First-principles data

| Crystal | Case | Theory | Remark | Result |
|---|---|---|---|---|
| Ge dangling bond bonded to two Si atoms and one Ge atom near the interface between SiO2 and fully relaxed Si0.5Ge0.5(001) | 1.4 Å into the Si0.5Ge0.5 from interface 1, total charge 0, reaction: Ge-H → bare Ge + H in a nearby bond | hybrid DFT (HSE06) | one path at one site in one model; this method missed its lab check | forward barrier height 2.21 eV; activation energy of the reverse reaction 0.57 eV; EFS − EIS 1.65 eV |
| Si DB (back bonds: 2 Ge, 1 Si) near the HfO2/SiO2/Si0.75Ge0.25(001) interface (Si0.75Ge0.25 pseudomorphic to Si) | 0.6 Å into the Si0.75Ge0.25 from interface 4, the lower (001) face of Si0.75Ge0.25 against SiO2, total charge 0, reaction: Si-F + H2O → Si-OH + HF | HISS | one path at one site in one model; not checked against measurements | forward barrier height 1.75 eV; activation energy of the reverse reaction 1.42 eV; EFS − EIS 0.33 eV |
| •Si≡Si3 defect near the SiO2/Si(001) interface | 0.7 Å into the Si from interface 2, total charge +1, reaction: Si-H + H on an anion → bare Si + H2 | hybrid DFT (HSE06) | one path at one site in one model; an end point may not be fully relaxed; the reactants have a lower arrangement; this method missed its lab check | forward barrier height 0.39 eV; EFS − EIS 0.08 eV |
| regular Si-N bond near the interface of Si2N2O on Si(001) | 2.2 Å into the amorphous Si2N2O from interface 1, total charge 0, reaction: Si-N + H2 → Si-H + H-N | RPBE | one path at one site in one model; not checked against measurements | forward barrier height 0.90 eV; activation energy of the reverse reaction 1.49 eV; EFS − EIS -0.59 eV |